First-principles data

Compound, Symmetry, Functional, Bulk modulus [GPa]
ZrIn2N2, R-3m, rVV10, 49
SnCd7, Fm-3m, DFT-PBEsol, 57